Computed values

Q: What does r2SCAN give for GaS in Pnnm, no. 58 (-1% uniaxial strain parallel to [100])?
A: The elastic strain energy is 0.100 meV/atom and the uniaxial stress (+ tensile, − compressive) is -0.134 GPa.

Q: What does AM05 give for ordered Mg0.5Cd0.25Zn0.25O in I-42m, no. 121 ((001)-plane biaxial strain: +0.8%)?
A: The elastic strain energy is 0.060 meV/atom and the mean in-plane stress σ_∥ (positive = tensile) is 0.614 GPa.

Q: What does PBEsol give for Na3TeF in Pm-3m, no. 221 (-2.4% (001) biaxial strain, out-of-plane dimension fixed)?
A: The elastic strain energy is 6.669 meV/atom and the mean in-plane stress σ_∥ (positive = tensile) is -2.191 GPa.

Task: estimate the LDA result for CaF2 in Fm-3m, no. 225 (-2.25% strain along [111], no Poisson relaxation).
Answer: elastic strain energy 3.277 meV/atom and uniaxial stress (+ tensile, − compressive) -3.758 GPa